Compound & Symmetry & System & Functional & Remark & Result & observed \\
\hline
Hg$_3$Zn$_5$Be$_2$Te$_{10}$ & Pm & - & PET-OMAD-S (machine-learned potential) & - & average volume per atom 28.7 Å³/atom & - \\
Be$_2$LiNaP$_2$ & P$\bar{3}$m1 & (11$\bar{2}$0)-oriented surface, slab thickness = 9.1 Å & PBEsol & - & E$_{surf}$ 0.75 J/m² & - \\
In2Ga4Te5Se & Cm & sheet, 1 layer & r2SCAN+D3(BJ) & - & calculated E$_g$^dir 1.792 eV & - \\
MnCu$_4$Te$_4$ & I$\bar{4}$2m & $\mathrm{Fe_{Mn}}$, 1 of 4 replaced & HSE06 & - & net magnetic moment of the simulation cell (spin only) 13.95 μ_B; largest single-site spin moment (m$_{max}$) 4.318 μ_B & - \\
ordered InP$_{0.25}$Sb$_{0.75}$ & R3m & - & LDA & - & density of states within about 0.4 eV of the Fermi energy 0.080 states/eV per atom & - \\
ordered Mg$_{0.625}$Zn$_{0.375}$O & P2/m & $\mathrm{Li_{Mg}}$ (site 2 of 3), 1 of 10 replaced & PBEsol & doubtful: the moment doesn't fit the electron count, so bands are partly filled on this k-mesh & calculated width of the largest electronic gap close to E$_F$ 2.956 eV; calculated gap between the highest occupied and lowest unoccupied levels 0.000 eV & - \\
AuRhZr & I4mm & (110)-oriented surface, slab thickness = 12.1 Å & HISS & - & density of states within about 0.2 eV of the Fermi energy 0.322 states/eV per atom & - \\
Ca2Pt6Si3 & P31m & As substituting for Si, 1 in 9 & HSE06 & - & density of states within about 0.4 eV of the Fermi energy 0.297 states/eV per atom & - \\
NbZr$_2$Se$_6$ & - & $\mathrm{I_{Se}}$ (next to 1 Nb and 2 Zr) in a sheet, 1 of 18 replaced & HSE06 & doubtful & workfunction 4.93 eV & - \\
CdO (cadmium monoxide) & I4/m & - & LAK & - & calculated band gap E$_g$ 0.57 eV & CdO (Fm-3m): optical gap 2.3 eV (direct) \\
YRb$_2$CsI$_6$ & R3 & neutral $\mathrm{V_{Rb}}$ (site 1 of 2), 30 atoms per supercell & r2SCAN & - & average outward relaxation of the first-neighbor shell around the defect 0.015 angstrom; maximum change in position of a host atom 2.702 angstrom & - \\
ordered Ba$_{0.5}$Sr$_{1.5}$Cu & C2/m & - & PBEsol & - & density of states within about 0.4 eV of the Fermi energy 0.886 states/eV per atom & - \\
MnTl$_2$MgF$_6$ & Fm$\bar{3}$m & $\mathrm{Cl_{F}}$, 1 of 18 replaced & r2SCAN & - & mean dopant-site bond length (CN = 2) 2.449 angstrom; change in average atomic volume 4.152 % & - \\
TiRhPtAu & I-4m2 & Ga substituting for Au, 1 in 8 & vdW-DF-cx & doubtful: it includes the strain energy of another functional's geometry & substitution energy -1.44 eV & - \\
AlNiSc$_2$ & Pmm2 & neutral $\mathrm{V_{Sc}}$ (14-fold site), 32-atom supercell, referenced to the pure elements & PBEsol & - & energy of formation 2.26 eV & - \\
trigonal RbScGeCl6 & P312 & (11-20) surface, 6.7 Å film & r2SCAN & - & E$_{vac}$ − E$_{CBM}$ 3.41 eV & - \\
Ga4AlAs5 & Imm2 & (100) surface, 6.0 Å film & optB88-vdW & doubtful: it includes the strain energy of another functional's geometry & E$_{surf}$ 0.81 J/m² & - \\
GaIr$_3$Sc$_2$ & P$\bar{3}$m1 & (10$\bar{1}$0)-oriented surface, slab thickness = 11.5 Å & r2SCAN & - & mean NN distance 2.611 angstrom; film thickness (nucleus to nucleus) 10.42 angstrom; minimum interatomic distance 2.486 angstrom & - \\
GaMn$_2$Mo & P4/mmm & - & PBEsol & - & density of states within about 0.2 eV of the Fermi energy 0.937 states/eV per atom; Fermi-surface average of v$_F$ 2.002 10⁵ m/s; spin polarisation of the electronic states near the Fermi level -54.47 %; largest single-site spin moment (m$_{max}$) 0.404 μ_B & - \\
NiZrB$_4$ & Cmmm & - & PET-OMat-S (machine-learned potential) & without LO-TO splitting & highest optical phonon frequency at Γ 976 cm^-1 & - \\
SnCdCu$_2$Te$_4$ & I$\bar{4}$2m & $\mathrm{Se_{Te}}$, 1 of 16 replaced & WC & doubtful: it includes the strain energy of another functional's geometry & substitution energy -0.34 eV & - \\
Ni$_5$Pt$_3$ & Cmmm & - & PBEsol & - & formation energy -0.07 eV/atom & - \\
PtRu & P4/nmm & neutral $\mathrm{V_{Ru}}$, 36 atoms per supercell & r2SCAN & - & density of states within about 0.4 eV of the Fermi energy 0.970 states/eV per atom & - \\
IrFeVTa$_5$ & Pmm2 & - & HSE06 & - & calculated band gap E$_g$ 0.00 eV & - \\
PtSnTiSe$_6$ & P312 & freestanding sheet, thickness of 4 layers & HSE06 & - & ionization energy 6.16 eV & - \\
ZrHf$_6$CN$_6$ & R3m & neutral $\mathrm{V_{Hf}}$ (site 3 of 6), 42-atom supercell, referenced to the pure elements & PET-OMAD-S (machine-learned potential) & - & energy of formation 2.85 eV & - \\
AlCoLa & Pbcm & $\mathrm{Ir_{Co}}$, 1 of 8 replaced & r2SCAN & - & unit-cell edge length a 5.700 angstrom; b-axis lattice constant 7.721 angstrom; c lattice constant 5.456 angstrom; mean dopant-site bond length (CN = 11) 2.925 angstrom; change in average atomic volume 1.192 % & - \\
LaTe$_2$S & Cmcm & freestanding sheet, 1-layer-thick film & optB88-vdW & doubtful & workfunction 5.24 eV & - \\
La2ZnIn & P4/mmm & neutral In vacancy, 32-atom cell & r2SCAN+D3(BJ) & - & density of states within about 0.4 eV of the Fermi energy 0.847 states/eV per atom & - \\
Au$_3$BaGe & C2/m & $\mathrm{Al_{Ge}}$, 1 of 6 replaced & HSE06 & - & density of states within about 0.4 eV of the Fermi energy 0.324 states/eV per atom & - \\
Pb$_5$Se$_5$S & C2/m & - & r2SCAN & - & D$_{calc}$ 7.477 g/cm^3; mean NN distance 2.942 angstrom; unit-cell edge length a 13.45 angstrom; b-axis lattice constant 6.005 angstrom; c lattice constant 8.500 angstrom; conventional-cell β 108.9 deg & - \\
Rb2NiSb2 & - & (100) film, about 7 Å thick (on the ordered crystal's own axes), with Bi for the outermost Sb & HSE06 & - & E$_{vac}$ − E$_{CBM}$ 1.94 eV & - \\